Computed values

A neutral Pt antisite on the Co site in delafossite PtCoO2 (28-atom cell) was studied in DFT-PBE, where its mean radial shift ⟨Δr⟩ of the defect's first neighbours (negative if inward) equals 0.097 Å and its maximum change in position of a host atom equals 0.098 Å.
A neutral Sr vacancy in SrSnP (space group P4/nmm) (24-atom cell, from the pure elements) was studied in DFT-PBE (remark: doubtful: it includes the strain energy of another functional's geometry), where its energy of formation equals 4.04 eV.
ordered Cd0.625Hg0.375S0.125Se0.125Te0.75 (space group No. 1) was studied in DFT-r2SCAN, where its reciprocal of the direction-averaged inverse hole effective mass equals 0.106 m₀ and its enthalpy of mixing ΔH_mix from the Pmm2 end members Cd8SSeTe6 and Hg8SSeTe6 equals -1.332 meV/atom.
A 2D sheet of Ca2FeO3Cl (space group No. 129) (1 layer) was studied in optB88-vdW, where its magnetic moment equals 0.60 μ_B/atom.
Within AM05, the neutral Pt self-interstitial in PtNiSi2 (space group No. 26) (32-atom cell) is found to have a density of states N(E) averaged over approximately EF ± 0.4 eV of 0.263 states/eV per atom.
Within r2SCAN+SOC, ordered Hf0.5Ti0.5Si (space group No. 26) is found to have a density of states N(E) averaged over approximately EF ± 0.2 eV of 0.251 states/eV per atom.
Ti at the Sc position in YSc2N3 (space group No. 164) (1 in 8) was studied in DFT (LDA), where its density of states N(E) averaged over approximately EF ± 0.4 eV equals 0.090 states/eV per atom.
A (11-20) slab of CaIn2 (space group No. 194) (7.3 Å film) was studied in DFT-PBEsol, where its workfunction equals 3.81 eV.
The (11-20) surface of MgCd2PAs (space group P3m1) (8.4 Å film) was studied in DFT (LDA), where its EA equals 4.62 eV.
A (010) slab of ordered GeS0.5Se0.25Te0.25 (space group No. 8) (4.0 Å film) was studied in DFT-PBE, where its EA equals 4.03 eV.
A neutral Sn vacancy (site 2 of 2) in SnSi2C3 (space group P3m1) (36-atom cell) was studied in DFT-PBE, where its mean radial shift ⟨Δr⟩ of the defect's first neighbours (negative if inward) equals -0.056 Å and its maximum change in position of a host atom equals 0.178 Å.
Within HSE06@PBE, a (010) slab of orthorhombic calcium chloride (space group No. 58) (6.5 Å film) is found to have a calculated electronic band gap of 6.69 eV. Experiment gives bulk CaCl2 (Pnnm) a band gap of 10.5 eV (single crystal, XPS and quantum yield).